With DFT (r2SCAN), we obtain for Zn substituting for Ni at the Σ9 (221)[1-10] symmetric tilt grain boundary in CsCl-type NiAl (substituting on the most compressed Ni site, one solute atom per 0.74 nm²) (remark: not checked against measurements) a ΔE_seg from a substitutional site in bulk NiAl (negative = attractive) of -0.80 eV.